Calculated properties

r2SCAN+rVV10//rev-vdW-DF2 predicts that the reaction H2* → 2 H* on Ir(111) precovered with 1.2 (MeCp) per nm² (1.61 nm² cell) (remark: not checked against measurements) has a reaction energy (each species adsorbed separately) of -0.98 eV.

PBEsol gives the point defect Bᵢ in 4H-carborundum (4H structure, net charge +3) (remark: from a small supercell, whose images affect the defect strongly) a distance from B to C (the nearest C) of 1.73 Å, a stretching force constant between B and C (the nearest C) of 2.9 eV/Å², a distance from B to C (the 2nd to 4th nearest C) of 1.76 Å, a stretching force constant between B and C (the 2nd to 4th nearest C) of 1.5 eV/Å², a distance from B to Si (the 6 nearest Si) of 2.31 Å and a stretching force constant between B and Si (the 6 nearest Si) of 5.3 eV/Å².

r2SCAN-D4//PBE0-D3(BJ) predicts that the gas-phase reaction Sc(OMe)3 + H2O → Sc(OH)(OMe)2 + MeOH (remark: not checked against measurements; the saddle lies below the separated products; the reactants first form a complex; the barrier from the reactants' complex may be much higher) has an activation enthalpy at 298 K (one step, from separated reactants) of -75.8 kJ/mol.

HSE06 ΔSCF on r2SCAN geometries gives O on N's site next to a vacancy of N in wurtzite AlN [P63mc] (charge -2, atom: O with 3 Al at 1.80 to 1.90 Å, part of the defect) (remark: such values missed their lab check) a core-level O 1s binding-energy shift (relative to O on N's site at charge +1) of -2.85 eV.

transition-state theory on optB88-vdW//r2SCAN+rVV10 gives bis(cyclopentadienyl)dihydridomolybdenum adsorbed on a full inhibitor layer of bis(dimethylamino)dimethylsilane (bound by SiMe2(NMe2)2 + H* → SiC4H12N* + C2H7N; 1.8 per nm²), less one molecule per cell, on amorphous Al2O3 with 7.2 OH per nm² (1.11 nm² cell, gas at 10 Pa) (remark: not checked against measurements; one patch of a glass that a learned potential made; the slab has a lower form; with estimated vibrations) a log10 of the equilibrium fractional coverage by the intact molecule, ignoring reactions (250 °C) of -1.5.

rev-vdW-DF2 predicts that Al(CH₃)I on the Al/Sc-terminated (111) surface of Al₃Sc has a net Bader charge on the adsorbate of -0.36 e, a work function change on adsorption (one adsorbate per 1.16 nm²) of 0.04 eV and a highest harmonic wavenumber of the adsorbate of 3020 cm-1.

ωB97M-V//r2SCAN+rVV10 gives H₂Se/α-quartz SiO₂(0001), geminal silanol density 9.7 nm⁻² (adsorbed without dissociation, 0.70/nm²) (remark: the same calculation in r2SCAN+rVV10 missed its lab check) an adsorption energy (negative if bound) of -0.27 eV.

r2SCAN+rVV10 predicts that tantalum- and nitrogen-doped TiO₂ anatase (1 Ta in place of titanium and 1 N in place of oxygen in 16 formula units) (minimum-energy configuration among those sampled, fully optimized, Pm symmetry, axes as in undistorted anatase, ordered a ≤ b) (remark: not checked against measurements; includes local shifts around the defects) has a mean polar displacement of Ti along a of 0.000 Å, a mean polar displacement of Ti along b of 0.001 Å, a mean polar displacement of Ti along c of 0.013 Å and an ionic polarization from formal charges of 2.1 μC/cm².